Computed values

Formula; Functional; Relative energy (starting structure = 0) [eV]
Si: silicon with 1 C, 1 N and 2 H added, and 1 Si removed, in charge state −1, structure 18ffca; DFT (r2SCAN); -0.66